First-principles data

Formula, Symmetry, System, Theory, Remark, Total spin moment ms of the cell [μ_B], Maximum spin magnetic moment on a single atom [μ_B]
ordered In0.5Ga0.5S0.125Se0.875, "Cm, no. 8", "neutral In vacancy (V_In) (site 2 of 4), 48-atom cell", rVV10, doubtful: it relaxed to a cell whose proportions differ from the given one's by over 8%, 0.121, 0.034